Computed values

crystal, space group, case, method, result
Ta4GeC3, P6_3/mmc, (10-12) surface, GGA-PBEsol, work function φ 3.90 eV
CaSb2O4, P4_2/mbc, (110) surface, r²SCAN, IP 5.88 eV